First-principles data

Q: What does DFT-r2SCAN give for an In atom (bonded to 6 O at 2.11 to 2.34 Å) in amorphous InGaZnO₄ with a low mass density of 5.53 g cm⁻³ (quenched, defect-free, sample ID 8) (remark: such values missed their lab check, which had only other elements; a learned potential made the glass; the sign means little, as η is near 1)?
A: The ¹¹⁵In quadrupole coupling C_Q (eQV_zz/h) is -204 MHz and the electric field gradient asymmetry parameter is 0.94.